Relaxed structures from a DFT study of these cases:
- N on O's site with added F near the interface of amorphous HfO2 on amorphous In2O3
- N on O's site near the interface of amorphous HfO2 on amorphous In2O3

They can include metastable forms and reference structures, such as a clean host or a free molecule. Learned potentials proposed many of the starting structures, and made any amorphous part.

A periodic cell (FHf40In52NO157), relaxed in r2SCAN:
251
Lattice="11 0 0 0 11 0 0 0 26.2338" pbc="T T T"
Hf 7.726 8.118 0.211
O 5.835 9.463 0.245
Hf 5.545 5.494 0.302
O 9.532 7.149 0.275
O 10.979 4.56 0.391
O 1.062 0.833 0.539
O 3.86 6.458 0.519
In 9.834 0.214 0.631
In 1.786 5.692 0.624
O 7.732 0.846 0.729
O 2.717 3.675 0.972
O 2.795 9.692 1.09
In 5.725 0.343 1.374
In 0.757 2.893 1.375
In 4.303 8.295 1.41
O 3.783 1.28 1.576
O 6.465 7.19 1.612
O 8.665 9.332 1.657
O 9.893 1.98 1.871
In 10.73 8.334 1.891
In 7.923 2.88 2.023
O 5.576 4.612 2.075
O 1.535 7.292 2.076
In 2.12 0.162 2.427
O 6.099 2.022 2.615
In 4.186 3.083 2.678
O 1.023 4.791 2.852
O 8.259 4.764 2.943
O 0.196 10.202 3.039
O 5.606 10.178 3.211
O 1.366 1.972 3.254
In 7.472 9.209 3.319
In 6.502 5.946 3.42
O 4.252 7.521 3.394
In 10.146 5.34 3.574
O 10.078 7.461 3.738
In 2.357 6.473 3.794
In 10.278 1.456 3.898
O 8.239 2.046 4.082
O 3.5 4.538 4.147
O 7.197 7.578 4.456
O 2.674 10.586 4.475
In 6.327 0.982 4.555
O 4.338 2.032 4.632
In 1.578 3.628 4.621
O 10.435 3.448 4.726
In 4.225 9.078 4.835
O 7.896 10.478 4.896
In 0.794 9.619 5.015
O 2.237 8.076 5.289
O 6.412 5.029 5.383
In 8.291 3.598 5.522
O 1.284 5.606 5.546
O 9.226 5.497 5.637
In 8.99 7.53 5.62
O 10.707 0.492 5.665
In 4.778 3.75 5.806
In 3.191 0.9 6.116
O 5.088 10.726 6.133
O 6.663 2.419 6.208
O 1.815 2.565 6.388
O 10.376 8.926 6.45
O 4.629 7.952 6.619
In 8.982 10.573 6.631
In 10.763 4.948 6.981
In 2.623 6.748 6.992
In 6.033 6.38 7.099
O 7.603 7.93 7.125
O 4.188 5.24 7.216
O 9.609 3.13 7.397
In 0.331 1.615 7.511
O 4.183 2.379 7.469
O 1.888 10.914 7.582
In 5.735 9.37 7.843
In 5.98 1.402 7.868
O 7.403 10.817 8.029
O 1.56 5.029 8.116
O 10.11 6.53 8.212
O 10.121 0.135 8.353
In 0.359 9.275 8.536
In 2.972 3.641 8.594
O 7.276 5.193 8.572
O 1.732 7.718 8.601
In 8.296 7.196 9.022
O 4.721 10.957 8.996
O 6.003 7.686 9.07
O 1.486 2.198 9.339
In 8.63 3.527 9.306
In 2.656 0.335 9.585
O 6.582 2.47 9.578
In 0.675 6.093 9.68
O 9.539 8.886 9.656
O 10.376 4.429 9.925
In 8.683 10.869 9.954
O 3.986 4.468 10.165
In 5.99 4.619 10.178
O 1.224 10.057 10.376
O 9.308 1.88 10.605
In 5.623 0.871 10.841
O 6.808 10.133 10.796
In 0.328 2.989 11.041
O 3.655 1.354 11.147
O 7.939 7.282 11.148
In 5.907 8.161 11.125
O 7.76 4.319 11.305
O 3.852 8.427 11.319
O 0.379 7.199 11.391
O 1.624 4.813 11.5
O 5.676 6.051 11.725
In 9.626 8.307 11.801
In 1.802 8.726 11.886
O 9.12 10.373 12.034
In 3.616 5.502 12.09
In 8.288 2.663 12.426
O 6.709 1.282 12.531
N 3.48 7.661 12.636
O 0.95 1.761 12.694
In 7.617 5.877 12.784
O 10.2 3.764 12.865
F 2.388 10.514 12.936
In 3.073 2.173 12.959
In 0.217 5.585 12.953
O 4.441 3.7 13.084
In 10.648 0.077 13.219
O 5.981 8.804 13.191
In 7.317 10.39 13.238
O 0.117 9.037 13.291
O 9.454 6.819 13.414
O 9.29 1.599 13.98
O 7.25 3.651 14.197
O 1.572 4.046 14.252
O 4.027 5.909 14.362
Hf 0.143 2.725 14.578
O 6.525 6.222 14.556
Hf 4.809 7.921 14.593
O 3.632 1.238 14.707
O 8.762 9.34 14.674
Hf 5.338 4.304 14.829
O 0.759 6.48 14.785
In 2.313 10.581 15.021
O 0.502 0.611 15.095
Hf 10.45 8.088 15.093
O 6.955 0.403 15.15
O 4.156 9.76 15.491
Hf 7.993 2.256 15.59
Hf 2.414 5.526 15.573
O 1.282 8.872 15.618
O 9.708 3.664 15.658
O 6.332 8.455 15.883
O 3.585 3.845 15.984
Hf 5.02 0.64 16.109
O 5.948 2.602 16.241
O 9.213 6.518 16.254
O 3.344 7.264 16.332
Hf 7.193 6.825 16.499
Hf 8.096 10.067 16.474
O 9.153 0.844 16.575
O 0.905 2.457 16.608
O 5.762 5.319 16.724
O 10.093 9.373 16.886
Hf 9.425 4.743 17.311
Hf 0.095 0.761 17.362
O 1.761 5.046 17.423
Hf 2.147 8.422 17.395
O 8.084 3.223 17.479
O 6.246 10.679 17.466
O 3.722 1.075 17.589
Hf 2.602 3.09 17.64
O 1.613 10.42 17.701
O 7.896 8.35 17.808
Hf 6.281 3.952 18.019
O 0.582 7.412 18.114
O 7.687 5.589 18.287
O 4.441 3.368 18.558
O 10.631 4.41 18.807
Hf 9.876 8.597 18.803
O 8.493 10.38 18.795
O 1.528 1.612 18.938
O 10.11 1.52 19.028
O 3.134 9.002 19.133
Hf 6.587 9.639 19.107
Hf 2.961 0.106 19.322
O 5.856 7.792 19.336
Hf 1.228 5.77 19.406
O 2.161 3.84 19.644
O 3.156 6.261 19.573
O 9.079 7.158 19.926
O 4.962 10.609 19.935
Hf 0.27 2.872 20.125
O 6.146 4.435 20.099
Hf 7.157 6.37 20.237
O 10.524 9.859 20.218
Hf 8.96 0.566 20.416
Hf 4.122 3.603 20.525
Hf 4.044 7.671 20.488
O 7.217 1.754 20.575
O 0.545 7.369 20.654
O 3.708 1.637 20.76
O 7.218 10.191 21.039
O 0.313 4.857 21.189
O 1.955 10.699 21.186
O 9.606 2.438 21.331
O 8.455 5.086 21.291
Hf 5.649 0.713 21.537
O 5.484 6.655 21.509
Hf 0.873 9.054 21.72
Hf 7.465 3.443 21.822
Hf 9.927 6.483 21.84
O 1.114 2.411 21.981
O 3.225 4.674 21.966
O 7.817 7.547 21.999
O 2.812 8.027 22.041
O 5.394 2.791 22.153
O 9.351 0.071 22.358
O 10.032 8.479 22.628
O 4.273 10.875 22.722
Hf 2.496 1.01 22.799
Hf 8.068 9.513 22.873
Hf 1.349 4.393 23.02
O 6.473 4.751 23.17
O 0.67 6.407 23.206
Hf 10.255 1.73 23.275
Hf 6.503 6.77 23.386
O 6.801 0.281 23.487
O 8.236 2.736 23.5
Hf 4.457 4.36 23.608
O 6.177 8.798 23.633
O 0.839 0.536 23.808
O 3.006 2.781 23.795
O 1.172 8.985 23.812
O 9.229 6.239 23.895
O 10.783 3.595 23.998
O 4.59 6.395 23.996
Hf 2.638 7.265 24.012
O 2.529 5.185 24.487
Hf 5.043 10.265 24.536
Hf 10.486 7.831 24.684
O 8.594 8.975 24.788
O 3.159 0.405 24.851
O 3.533 8.882 24.907
O 9.377 1.063 25.003
Hf 7.452 1.727 25.09
In 9.409 4.687 25.294
O 6.919 6.518 25.416
O 4.992 3.86 25.504
Hf 1.79 10.075 25.531
O 5.5 1.105 25.557
O 1.282 7.32 25.603
In 3.55 2.226 25.86
O 7.86 3.542 26.154
O 10.891 9.478 26.229

A periodic cell (FHf40In52NO157, charge +2, net moment 2 μB), relaxed in r2SCAN:
251
Lattice="11 0 0 0 11 0 0 0 26.2338" pbc="T T T"
Hf 7.742 8.162 0.209
O 5.86 9.5 0.223
Hf 5.492 5.546 0.256
O 9.546 7.194 0.292
O 10.965 4.595 0.406
O 1.085 0.859 0.519
O 3.824 6.525 0.535
In 9.844 0.233 0.614
O 7.744 0.877 0.717
In 1.756 5.743 0.703
O 2.719 3.717 0.959
O 2.818 9.721 1.083
In 5.736 0.382 1.345
In 0.771 2.907 1.327
In 4.337 8.348 1.431
O 3.795 1.317 1.548
O 6.469 7.289 1.652
O 8.672 9.387 1.653
O 9.916 2.011 1.829
In 10.71 8.394 1.901
In 7.94 2.885 1.991
O 5.555 4.676 2.035
O 1.508 7.371 2.127
In 2.138 0.195 2.403
O 6.101 2.072 2.589
In 4.185 3.127 2.641
O 1.023 4.867 2.849
O 8.207 4.716 3.085
O 0.189 10.267 3.051
O 1.384 2.015 3.234
O 5.607 10.195 3.171
In 7.456 9.181 3.291
In 6.434 5.991 3.413
O 4.253 7.532 3.415
In 10.13 5.397 3.551
O 9.959 7.504 3.708
In 10.309 1.464 3.848
In 2.354 6.523 3.818
O 8.266 1.98 4.03
O 3.497 4.566 4.139
O 2.692 10.596 4.429
In 6.337 0.979 4.495
O 7.102 7.609 4.51
O 4.343 2.047 4.585
In 1.565 3.674 4.597
O 10.421 3.485 4.686
In 4.237 9.096 4.84
O 7.854 10.425 4.913
In 0.805 9.672 5.022
O 2.226 8.123 5.329
In 8.271 3.648 5.359
O 6.376 5.053 5.37
O 10.703 0.529 5.649
O 1.28 5.647 5.555
In 8.914 7.572 5.618
O 9.209 5.544 5.651
In 4.769 3.754 5.769
In 3.192 0.939 6.03
O 6.688 2.443 6.129
O 5.107 10.739 6.107
O 1.827 2.638 6.388
O 10.335 8.944 6.431
O 4.609 7.948 6.634
In 8.968 10.641 6.6
In 10.747 4.984 6.96
In 2.606 6.786 7.017
In 6.007 6.367 7.06
O 4.166 5.23 7.228
O 7.542 7.918 7.198
O 4.198 2.36 7.427
O 9.643 3.152 7.391
In 0.314 1.64 7.468
O 1.887 10.945 7.45
In 6.01 1.389 7.76
In 5.749 9.356 7.823
O 1.538 5.081 8.124
O 7.415 10.806 8.066
O 10.113 0.125 8.333
O 10.1 6.546 8.259
In 0.275 9.235 8.449
In 2.946 3.655 8.472
O 7.269 5.231 8.571
O 1.724 7.752 8.67
O 4.753 10.957 8.928
In 8.272 7.176 9.056
O 5.859 7.712 9.152
O 1.477 2.224 9.285
In 8.655 3.517 9.272
In 2.697 0.415 9.387
O 6.624 2.482 9.475
In 0.65 6.081 9.71
O 9.507 8.869 9.728
O 10.375 4.405 10.005
In 8.691 10.849 9.972
In 5.978 4.606 10.111
O 4 4.241 10.152
O 1.202 10.202 10.16
O 9.289 1.853 10.592
In 5.653 0.927 10.713
O 6.702 10.086 10.873
In 0.341 2.9 11.047
O 3.671 1.261 11.053
O 7.841 7.213 11.199
In 5.86 8.093 11.171
O 7.696 4.311 11.306
O 0.309 7.223 11.41
O 1.628 4.883 11.497
O 5.522 6.02 11.721
In 1.478 8.95 11.678
In 9.498 8.258 11.884
In 3.615 5.145 12.076
N 3.287 7.726 12.077
O 8.995 10.319 12.096
In 8.293 2.648 12.39
O 6.652 1.339 12.466
O 1.05 1.786 12.712
O 10.205 3.724 12.845
In 7.587 5.775 12.849
F 2.546 10.408 12.803
In 3.142 1.949 12.9
In 0.191 5.554 12.963
O 4.474 3.517 13.134
O 5.746 8.785 13.187
In 7.081 10.407 13.155
O 3.189 7.992 13.293
O 0.131 9.001 13.316
O 9.419 6.762 13.45
In 10.182 10.811 13.731
O 9.264 1.637 13.981
O 7.276 3.683 14.195
O 1.554 4.087 14.246
O 4.029 5.856 14.227
Hf 0.212 2.672 14.515
O 6.511 6.246 14.602
O 3.681 1.077 14.674
O 8.833 9.346 14.665
O 0.785 6.462 14.777
Hf 4.888 7.855 14.835
Hf 5.349 4.26 14.851
In 2.331 10.469 14.903
O 6.964 0.348 15.115
O 0.549 0.558 15.108
Hf 10.498 7.986 15.179
Hf 2.433 5.478 15.549
Hf 8.015 2.238 15.596
O 9.747 3.601 15.647
O 1.326 8.823 15.639
O 4.125 9.678 15.68
O 6.449 8.455 15.904
O 3.613 3.819 15.962
Hf 5.027 0.608 16.159
O 5.97 2.568 16.223
O 9.267 6.458 16.262
O 3.439 7.188 16.315
O 9.2 0.795 16.522
Hf 8.116 10.034 16.512
O 0.974 2.433 16.565
Hf 7.286 6.779 16.577
O 5.812 5.291 16.735
O 10.1 9.28 16.878
Hf 9.479 4.659 17.308
Hf 0.162 0.771 17.379
O 1.79 5.031 17.397
Hf 2.265 8.43 17.401
O 8.113 3.167 17.486
O 6.293 10.665 17.473
O 3.735 1.077 17.599
Hf 2.629 3.078 17.658
O 7.932 8.307 17.839
O 1.607 10.379 17.765
Hf 6.324 3.927 18.048
O 0.679 7.424 18.088
O 7.751 5.547 18.295
O 4.478 3.361 18.548
O 10.684 4.395 18.797
Hf 9.965 8.581 18.844
O 8.537 10.363 18.771
O 1.558 1.619 18.924
O 10.139 1.532 19.005
O 3.221 9.002 19.139
Hf 6.622 9.628 19.137
Hf 2.994 0.098 19.356
Hf 1.269 5.776 19.397
O 5.886 7.784 19.353
O 3.189 6.275 19.547
O 2.2 3.845 19.634
O 9.11 7.159 19.928
O 5.011 10.635 19.925
Hf 0.304 2.875 20.134
O 6.174 4.443 20.097
O 10.553 9.882 20.237
Hf 7.189 6.373 20.264
Hf 8.995 0.567 20.403
Hf 4.156 3.6 20.526
Hf 4.076 7.651 20.522
O 7.251 1.762 20.557
O 0.555 7.401 20.617
O 3.724 1.639 20.765
O 7.264 10.196 21.03
O 0.354 4.872 21.171
O 1.987 10.69 21.183
O 9.64 2.438 21.318
O 8.494 5.085 21.289
Hf 5.691 0.723 21.545
O 5.517 6.652 21.538
Hf 0.903 9.056 21.742
Hf 7.504 3.443 21.82
Hf 9.955 6.49 21.846
O 3.267 4.691 21.945
O 1.149 2.417 21.974
O 7.849 7.548 21.993
O 5.43 2.795 22.143
O 2.826 8.007 22.055
O 9.375 0.084 22.349
O 10.057 8.487 22.631
O 4.3 10.871 22.703
Hf 2.535 1.02 22.796
Hf 8.101 9.525 22.873
Hf 1.382 4.405 23.011
O 6.513 4.755 23.168
O 0.673 6.41 23.203
Hf 10.287 1.731 23.27
Hf 6.571 6.768 23.418
O 6.826 0.293 23.46
O 8.281 2.754 23.496
Hf 4.49 4.377 23.594
O 6.213 8.801 23.628
O 0.869 0.53 23.79
O 3.036 2.797 23.777
O 1.196 8.978 23.827
O 9.215 6.257 23.896
O 10.824 3.598 23.995
Hf 2.667 7.269 24.046
O 4.657 6.395 24.067
O 2.571 5.198 24.451
Hf 5.068 10.271 24.525
Hf 10.503 7.843 24.7
O 3.186 0.423 24.833
O 8.62 8.998 24.787
O 3.557 8.9 24.906
O 9.395 1.063 24.984
Hf 7.473 1.743 25.075
In 9.429 4.679 25.264
O 5.52 1.128 25.525
O 5.003 3.879 25.498
O 6.946 6.538 25.457
Hf 1.814 10.101 25.523
O 1.289 7.306 25.61
In 3.565 2.252 25.841
O 7.891 3.546 26.14
O 10.917 9.502 26.226

A periodic cell (FHf40In52NO157, charge +1, net moment 1 μB), relaxed in r2SCAN:
251
Lattice="11 0 0 0 11 0 0 0 26.2338" pbc="T T T"
Hf 7.73 8.155 0.203
O 5.853 9.482 0.23
Hf 5.555 5.509 0.305
O 9.537 7.172 0.266
O 10.996 4.585 0.384
O 1.077 0.845 0.545
O 3.877 6.485 0.522
In 9.849 0.239 0.62
In 1.799 5.718 0.589
O 7.742 0.879 0.728
O 2.726 3.697 0.972
O 2.805 9.686 1.095
In 5.736 0.357 1.363
In 0.769 2.921 1.385
In 4.339 8.317 1.423
O 3.787 1.285 1.563
O 6.495 7.225 1.645
O 8.665 9.355 1.658
O 9.912 2.002 1.863
In 10.71 8.34 1.889
In 7.931 2.866 2.018
O 5.57 4.628 2.078
O 1.497 7.272 2.084
In 2.128 0.16 2.424
O 6.095 2.033 2.619
In 4.182 3.082 2.669
O 0.999 4.772 2.87
O 0.187 10.207 3.039
O 8.231 4.705 3.063
O 5.611 10.157 3.183
O 1.374 1.964 3.265
In 7.47 9.156 3.312
In 6.468 5.946 3.442
O 4.246 7.496 3.396
In 10.14 5.358 3.601
O 10 7.479 3.741
In 2.349 6.449 3.783
In 10.294 1.433 3.883
O 8.249 1.962 4.058
O 3.488 4.514 4.151
In 6.322 0.935 4.529
O 7.131 7.573 4.511
O 2.664 10.546 4.464
O 4.325 1.989 4.615
In 1.562 3.615 4.633
O 10.417 3.43 4.743
In 4.215 9.04 4.845
O 7.857 10.405 4.926
In 0.768 9.583 5.004
O 2.213 8.05 5.289
In 8.263 3.585 5.433
O 6.381 4.999 5.394
O 1.248 5.594 5.542
O 10.701 0.464 5.662
O 9.195 5.491 5.654
In 8.921 7.519 5.663
In 4.771 3.696 5.789
In 3.174 0.866 6.085
O 5.078 10.677 6.136
O 6.667 2.377 6.176
O 1.815 2.56 6.413
O 10.339 8.895 6.458
O 4.589 7.891 6.629
In 8.97 10.574 6.625
In 10.725 4.912 6.973
In 2.586 6.722 6.989
In 5.979 6.308 7.121
O 4.136 5.173 7.207
O 7.525 7.865 7.21
O 9.601 3.079 7.389
In 0.305 1.58 7.496
O 4.184 2.311 7.45
O 1.864 10.883 7.547
In 5.977 1.329 7.818
In 5.713 9.296 7.852
O 1.523 5.012 8.107
O 7.389 10.746 8.055
O 10.063 6.48 8.241
O 10.103 0.086 8.364
In 2.937 3.603 8.501
In 0.324 9.234 8.521
O 7.246 5.148 8.576
O 1.71 7.686 8.63
O 4.704 10.899 8.979
In 8.249 7.127 9.078
O 5.832 7.628 9.137
O 1.472 2.162 9.322
In 8.643 3.446 9.284
In 2.652 0.335 9.514
O 6.6 2.38 9.543
In 0.633 6.041 9.679
O 9.526 8.826 9.691
O 10.378 4.353 9.932
In 8.627 10.78 9.96
O 3.989 4.299 10.124
In 5.99 4.488 10.151
O 1.273 10.016 10.339
O 9.307 1.782 10.606
In 5.615 0.803 10.8
O 6.705 10.004 10.841
In 0.34 2.91 11.039
O 3.643 1.244 11.146
O 7.865 7.246 11.18
In 5.703 8.002 11.171
O 7.78 4.238 11.258
O 0.368 7.143 11.409
O 1.62 4.769 11.489
O 5.673 5.888 11.743
In 1.849 8.624 11.741
In 9.598 8.243 11.826
O 3.568 7.548 11.875
In 3.607 5.35 11.983
O 9.039 10.291 12.057
In 8.281 2.585 12.388
O 6.679 1.234 12.503
O 0.983 1.645 12.697
O 10.218 3.684 12.827
In 7.644 5.769 12.76
In 3.101 2.073 12.946
F 2.729 10.192 12.893
In 0.201 5.519 12.956
O 4.459 3.583 13.081
In 10.56 0.035 13.216
O 5.847 8.746 13.159
In 7.219 10.328 13.232
O 0.189 9.034 13.266
O 9.449 6.76 13.41
O 9.281 1.581 13.967
O 7.262 3.665 14.146
O 1.541 4.041 14.233
O 3.966 5.863 14.159
O 6.533 6.226 14.52
Hf 0.155 2.676 14.573
Hf 4.917 7.689 14.596
O 0.793 6.518 14.717
O 8.724 9.265 14.693
O 3.53 1.164 14.76
Hf 5.334 4.271 14.794
In 2.235 10.537 14.889
O 6.983 0.418 15.132
O 0.458 0.568 15.086
Hf 10.483 8.088 15.115
N 4.403 9.754 15.278
Hf 2.4 5.521 15.532
Hf 7.999 2.267 15.562
O 9.727 3.659 15.618
O 1.335 8.877 15.639
O 3.599 3.87 15.943
O 6.169 8.336 15.981
Hf 5.015 0.693 16.181
O 5.948 2.63 16.2
O 9.29 6.519 16.238
O 3.383 7.252 16.2
Hf 7.27 6.828 16.519
O 3.831 9.875 16.531
Hf 8.158 10.135 16.483
O 9.18 0.892 16.571
O 0.935 2.444 16.577
O 5.804 5.338 16.669
O 10.128 9.409 16.866
Hf 9.466 4.73 17.282
Hf 0.119 0.779 17.401
O 8.089 3.246 17.442
O 1.74 5.082 17.372
Hf 2.279 8.46 17.411
O 6.316 10.737 17.449
O 3.726 1.251 17.674
Hf 2.614 3.111 17.651
O 7.931 8.382 17.75
O 1.552 10.402 17.837
Hf 6.304 4.006 18.01
O 0.638 7.464 18.085
O 7.721 5.622 18.26
O 4.441 3.539 18.536
O 10.643 4.44 18.796
Hf 9.955 8.629 18.809
O 8.531 10.398 18.784
O 1.518 1.666 18.939
O 10.109 1.568 19.027
Hf 6.615 9.674 19.1
O 3.181 9.046 19.183
Hf 2.967 0.158 19.34
O 5.887 7.833 19.343
Hf 1.233 5.819 19.375
O 3.157 6.334 19.504
O 2.171 3.893 19.628
O 9.081 7.222 19.908
O 5.004 10.689 19.894
Hf 0.277 2.92 20.133
O 6.191 4.471 20.087
Hf 7.179 6.41 20.245
O 10.536 9.909 20.236
Hf 8.977 0.596 20.417
Hf 4.14 3.657 20.516
Hf 4.061 7.689 20.495
O 7.238 1.792 20.57
O 0.537 7.427 20.619
O 3.719 1.694 20.747
O 7.238 10.225 21.025
O 0.33 4.908 21.173
O 1.967 10.749 21.19
O 9.617 2.477 21.334
O 8.484 5.125 21.279
Hf 5.665 0.762 21.522
O 5.505 6.671 21.505
Hf 0.888 9.098 21.719
Hf 7.492 3.481 21.816
Hf 9.94 6.529 21.835
O 1.132 2.46 21.978
O 3.244 4.727 21.953
O 7.832 7.575 21.996
O 2.817 8.053 22.03
O 5.414 2.838 22.138
O 9.357 0.114 22.363
O 10.045 8.521 22.625
O 4.287 10.919 22.706
Hf 2.505 1.052 22.804
Hf 8.078 9.553 22.869
Hf 1.359 4.436 23.009
O 6.496 4.785 23.17
O 0.68 6.452 23.192
Hf 10.264 1.771 23.279
Hf 6.523 6.801 23.392
O 6.814 0.317 23.479
O 8.248 2.777 23.504
Hf 4.476 4.395 23.598
O 6.187 8.832 23.616
O 0.846 0.582 23.806
O 3.027 2.821 23.788
O 1.187 9.027 23.806
O 9.237 6.278 23.89
O 10.794 3.643 23.987
O 4.604 6.428 23.985
Hf 2.654 7.303 24.003
O 2.537 5.224 24.483
Hf 5.054 10.299 24.519
Hf 10.497 7.87 24.679
O 3.167 0.431 24.846
O 8.601 9.008 24.784
O 3.551 8.915 24.894
O 9.385 1.103 25.003
Hf 7.46 1.764 25.085
In 9.42 4.725 25.293
O 6.919 6.551 25.426
O 5.002 3.889 25.497
Hf 1.806 10.092 25.539
O 5.51 1.133 25.552
O 1.299 7.364 25.594
In 3.56 2.25 25.854
O 7.867 3.581 26.165
O 10.897 9.5 26.226

A periodic cell (FHf40In52NO157, charge +1, net moment 1 μB), relaxed in r2SCAN:
251
Lattice="11 0 0 0 11 0 0 0 26.2338" pbc="T T T"
Hf 7.737 8.166 0.207
O 5.864 9.504 0.22
Hf 5.48 5.556 0.251
O 9.544 7.198 0.293
O 10.964 4.594 0.389
O 1.084 0.861 0.516
O 3.815 6.536 0.543
In 9.845 0.233 0.614
O 7.745 0.874 0.716
In 1.75 5.745 0.709
O 2.715 3.719 0.96
O 2.818 9.722 1.085
In 5.735 0.385 1.343
In 0.764 2.911 1.324
In 4.341 8.355 1.449
O 3.792 1.318 1.549
O 6.456 7.303 1.66
O 8.665 9.383 1.659
O 9.907 2.013 1.83
In 10.698 8.392 1.907
In 7.934 2.893 1.991
O 5.549 4.682 2.03
O 1.499 7.373 2.133
In 2.132 0.194 2.405
O 6.096 2.075 2.589
In 4.181 3.131 2.641
O 1.01 4.865 2.837
O 8.209 4.736 3.043
O 0.181 10.266 3.043
O 1.375 2.015 3.225
O 5.595 10.194 3.164
In 7.44 9.176 3.295
In 6.445 5.979 3.416
O 4.236 7.544 3.43
In 10.12 5.397 3.56
O 9.961 7.507 3.724
In 10.298 1.472 3.849
In 2.342 6.527 3.825
O 8.251 1.997 4.04
O 3.49 4.567 4.134
O 2.674 10.595 4.431
In 6.319 0.982 4.503
O 7.105 7.601 4.512
O 4.33 2.047 4.588
In 1.558 3.674 4.588
O 10.415 3.487 4.68
In 4.216 9.096 4.863
O 7.832 10.434 4.908
In 0.784 9.672 5.02
O 2.209 8.124 5.345
In 8.265 3.627 5.408
O 6.375 5.039 5.376
O 1.263 5.646 5.542
O 10.681 0.523 5.639
O 9.196 5.533 5.643
In 8.907 7.561 5.64
In 4.752 3.752 5.776
In 3.168 0.938 6.041
O 6.662 2.425 6.149
O 5.077 10.738 6.12
O 1.8 2.615 6.357
O 10.316 8.951 6.431
In 8.942 10.645 6.601
O 4.598 7.944 6.651
In 10.736 4.964 6.956
In 2.594 6.779 7.028
In 5.993 6.355 7.087
O 4.152 5.23 7.214
O 7.523 7.904 7.21
O 4.165 2.37 7.444
O 9.592 3.143 7.358
In 0.302 1.64 7.464
O 1.867 10.943 7.462
In 5.968 1.383 7.785
In 5.723 9.349 7.858
O 1.536 5.063 8.1
O 7.383 10.805 8.062
O 10.098 6.55 8.22
O 10.086 0.144 8.319
In 0.265 9.24 8.446
In 2.959 3.668 8.543
O 7.252 5.229 8.589
O 1.718 7.744 8.685
O 4.716 10.942 8.958
In 8.283 7.167 9.062
O 5.837 7.709 9.179
O 1.457 2.236 9.272
In 8.615 3.495 9.266
In 2.66 0.421 9.425
O 6.582 2.489 9.492
In 0.633 6.049 9.692
O 9.493 8.88 9.691
O 10.358 4.373 9.923
In 8.679 10.852 9.969
O 3.976 4.458 10.144
In 5.976 4.622 10.172
O 1.164 10.186 10.161
O 9.267 1.853 10.585
In 5.634 0.92 10.747
O 6.708 10.096 10.867
O 3.675 1.452 10.973
In 0.333 2.93 11.045
O 7.885 7.231 11.191
In 5.89 8.093 11.202
O 7.722 4.308 11.31
O 0.244 7.175 11.367
O 1.601 4.846 11.475
In 1.603 8.824 11.57
O 5.602 6.034 11.775
In 9.539 8.288 11.872
In 3.59 5.332 12.109
O 9.024 10.336 12.074
N 3.127 7.608 12.328
In 8.3 2.644 12.402
O 6.662 1.327 12.481
F 2.56 10.517 12.577
O 1.04 1.8 12.697
O 10.2 3.739 12.843
In 7.612 5.798 12.844
In 3.138 2.015 12.883
In 0.203 5.566 12.957
O 4.45 3.598 13.105
O 5.808 8.775 13.205
In 7.134 10.4 13.176
O 0.213 9.003 13.27
O 9.436 6.793 13.463
O 3.235 8.178 13.528
In 10.282 10.83 13.661
O 9.284 1.617 13.979
O 7.281 3.652 14.198
O 1.563 4.087 14.243
O 4.066 5.86 14.296
Hf 0.227 2.667 14.513
O 3.742 0.979 14.563
O 6.541 6.227 14.612
O 8.879 9.392 14.628
In 2.389 10.313 14.652
Hf 5.358 4.241 14.842
O 0.804 6.464 14.778
Hf 4.882 7.805 14.833
O 6.967 0.342 15.125
O 0.649 0.541 15.07
Hf 10.508 7.996 15.147
Hf 8.018 2.213 15.596
O 9.753 3.59 15.643
Hf 2.444 5.48 15.562
O 1.307 8.854 15.654
O 4.074 9.647 15.776
O 6.5 8.466 15.883
O 3.61 3.791 15.951
Hf 4.996 0.565 16.143
O 5.968 2.555 16.227
O 9.274 6.451 16.264
O 3.454 7.16 16.366
O 9.228 0.777 16.512
Hf 8.121 10.012 16.495
O 0.974 2.439 16.558
Hf 7.295 6.776 16.573
O 5.816 5.284 16.736
O 10.079 9.232 16.867
Hf 0.183 0.765 17.35
Hf 9.485 4.649 17.298
O 1.803 5.021 17.407
Hf 2.299 8.473 17.373
O 8.119 3.154 17.483
O 6.296 10.66 17.465
O 3.713 1.066 17.581
Hf 2.636 3.069 17.653
O 7.928 8.294 17.865
O 1.549 10.36 17.868
Hf 6.326 3.911 18.034
O 0.725 7.437 18.098
O 7.756 5.533 18.295
O 4.481 3.346 18.55
O 10.691 4.397 18.794
Hf 9.984 8.573 18.836
O 8.544 10.362 18.763
O 1.571 1.632 18.92
O 10.159 1.517 18.998
O 3.247 8.994 19.148
Hf 6.628 9.631 19.127
Hf 2.988 0.097 19.358
Hf 1.284 5.782 19.387
O 5.889 7.788 19.373
O 2.204 3.845 19.64
O 3.215 6.235 19.589
O 9.139 7.136 19.92
O 5.017 10.659 19.913
Hf 0.311 2.876 20.122
O 6.179 4.441 20.092
Hf 7.201 6.37 20.245
O 10.534 9.867 20.259
Hf 9.008 0.559 20.392
Hf 4.154 3.613 20.521
Hf 4.084 7.642 20.53
O 7.258 1.76 20.557
O 0.573 7.401 20.628
O 3.72 1.647 20.775
O 7.263 10.197 21.027
O 0.358 4.876 21.172
O 1.986 10.691 21.186
O 9.646 2.436 21.309
O 8.491 5.088 21.299
Hf 5.69 0.729 21.533
O 5.531 6.633 21.546
Hf 0.903 9.057 21.745
Hf 7.505 3.441 21.814
Hf 9.962 6.49 21.841
O 1.149 2.419 21.975
O 3.267 4.687 21.957
O 7.856 7.556 21.98
O 5.434 2.8 22.141
O 2.836 8.005 22.069
O 9.373 0.087 22.35
O 10.06 8.486 22.64
O 4.305 10.873 22.701
Hf 2.54 1.023 22.793
Hf 8.101 9.525 22.866
Hf 1.382 4.407 23.01
O 6.522 4.743 23.188
O 0.664 6.407 23.217
Hf 10.291 1.73 23.261
Hf 6.592 6.758 23.41
O 6.83 0.286 23.465
O 8.284 2.744 23.488
Hf 4.496 4.377 23.596
O 6.217 8.792 23.629
O 0.873 0.528 23.786
O 3.039 2.796 23.784
O 1.198 8.975 23.832
O 9.197 6.26 23.893
O 10.82 3.598 23.989
O 4.671 6.39 24.082
Hf 2.674 7.269 24.053
O 2.574 5.2 24.452
Hf 5.074 10.27 24.52
Hf 10.502 7.842 24.701
O 3.189 0.42 24.833
O 8.619 9 24.788
O 3.561 8.9 24.908
O 9.403 1.065 24.984
Hf 7.478 1.736 25.07
In 9.422 4.675 25.253
O 5.521 1.13 25.524
O 4.997 3.881 25.506
O 6.947 6.538 25.464
Hf 1.816 10.099 25.522
O 1.29 7.309 25.615
In 3.562 2.251 25.842
O 7.891 3.538 26.133
O 10.917 9.503 26.228
